DFT-PBEsol predicts that Ba2TiSnO6 [Amm2] has a formation energy of -2.74 eV/atom.
DFT-r2SCAN gives a 2D form of ScTeCl (uniaxially strained in-plane by +3.6%, normal to a shortest lattice vector, remaining dimensions unchanged) an ionization potential of 7.26 eV.
DFT-PBEsol predicts that ordered Cd$_{0.5}$Hg$_{0.5}$S [P3m1] (P3m1 ordering, 17% unlike pairs) has an energy relative to the P3m1 order with 33% unlike pairs of -0.617 meV/atom.
Experiment gives WCaO4 (I41/a) a Young's modulus of 96 GPa. Experiment gives WCaO4 (tetragonal, I41/a) a shear modulus of 37.23 GPa (293 K, Hill average of single-crystal elastic constants). PET-MAD-S 1.6 (machine-learned potential) predicts that WCaO$_4$ [I4$_1$/amd] has a shear modulus (Hill average) of 30.33 GPa, a Young's modulus (Hill average) of 80.74 GPa, an elastic constant C11 of 153.6 GPa, an elastic constant C12 of 34.71 GPa, an elastic constant C13 of 46.64 GPa and an elastic constant C33 of 154.7 GPa.
DFT (LDA) predicts that Ru$_9$Nb$_2$Ta [P$\bar{3}$m1] has a theoretical band gap of 0.00 eV.
rigid-ion Morse (force field) gives Ti$_3$SrBa$_2$O$_9$ [P4/mmm] (-1% strain applied along the [001] axis) an energy relative to the unstrained cell of 0.587 meV/atom and a uniaxial stress, positive in tension of -1.497 GPa.
AM05 predicts that PbHfH6 [R-3m] has a theoretical band gap of 0.00 eV.
DFT-PBEsol predicts that V$_2$HfN$_3$ [I4/mmm] (same cell size and shape as HfTi$_2$N$_3$) has a theoretical band gap of 0.00 eV.
DFT (LDA) predicts that AlInSe$_3$ [R32] has a volume of 22.5 Å³/atom.
PET-OMAD-S (machine-learned potential) gives Al$_2$Zn$_3$Pt$_3$ [R3m] an elastic constant C44 of 16.15 GPa.
DFT-PBE predicts that GeWO5 [Pmn21] (on the lattice of SnWO5) (remark: doubtful) has a density of states within about 0.4 eV of the Fermi level of 0.153 states/eV per atom.
DFT (LDA) gives Ga2SeS [P3m1] (remark: doubtful: it includes the strain energy of another functional's geometry) an energy relative to the P-6m2 order of 0.011 meV/atom.